Simulation summary

HSE06 on r²SCAN geometries gives a Zn atom (bonded to 4 O; 3.50 Å from the defect) (the lower in coupling of 2 such) at an O vacancy with one H 3.8 Å away (charge -1; as H on metal; the missing O was bonded to 3 Ga; the metals nearest to the vacant site are Ga at 1.4 Å, In at 2.1 Å, Zn at 2.4 Å, Ga at 3.3 Å and Ga at 3.4 Å) in amorphous indium gallium zinc oxide with an atomic ratio of In:Ga:Zn = 1:3:2 (remark: such values missed their lab check; a learned potential made the glass; metals trap two of the electrons, and in HSE06 such forms are almost never as stable as charge +1) a C_Q(⁶⁷Zn) of 14.7 MHz.
r²SCAN with semicore states predicts that a Zn atom (bonded to 4 O at 1.93 to 2.06 Å) in a-InZnO (In:Zn = 1:5) (melt-quench model no. 5, without defects) (remark: such values missed their lab check; a learned potential made the glass) has a C_Q(⁶⁷Zn) of -19.4 MHz.
LAK on r²SCAN geometries predicts that a Zn atom (with a share of the trapped electrons; neighbours O at 1.92, 1.92 and 2.33 Å; nearest metal Zn at 2.45 Å; 4.58 Å from the defect) at interstitial H (charge -1; as a hydroxyl; nearest metals Zn at 2.4 Å, Ga at 2.4 Å, Zn at 2.5 Å, Zn at 2.6 Å and Ga at 2.6 Å) in amorphous indium gallium zinc oxide with an atomic ratio of In:Ga:Zn = 1:3:6 (remark: such values missed their lab check; a learned potential made the glass; metals trap two of the electrons, and in HSE06 such forms are almost never as stable as charge +1; includes a lasting rearrangement of the glass) has a C_Q(⁶⁷Zn) of 34.0 MHz and an EFG asymmetry parameter η of 0.47.
HSE06 on r²SCAN geometries predicts that a Zn atom (bonded to 4 O; 2.66 Å from the defect) at an O vacancy (charge +2; the missing O was bonded to 3 Zn; nearest metals Zn at 2.1 Å, Zn at 2.7 Å, Zn at 2.7 Å, Ga at 3.2 Å and Zn at 3.3 Å) in a-GaZnO (Ga:Zn = 1:2) (remark: such values missed their lab check; a learned potential made the glass; includes a lasting rearrangement of the glass) has a C_Q(⁶⁷Zn) of -25.0 MHz.